r²SCAN+rVV10 with HSE06 band edges gives Fm-3m Ag(111) on F-43m AlSb(111)B, fit 2 (remark: this method failed a lab check: a barrier's change between two metals on one substrate) a barrier height ΦBn of 0.699 eV and a barrier height ΦBp of 0.855 eV.